Task: estimate the r²SCAN+rVV10 result for wurtzite Al0.67Sc0.33N with Si on 2.08% of the cation sites and C on 2.08% of the anion sites (stress-free, one quasi-random Al31Sc16SiCN47 cell).
Answer: mean interatomic distance from C to its bonded neighbors 1.966 Å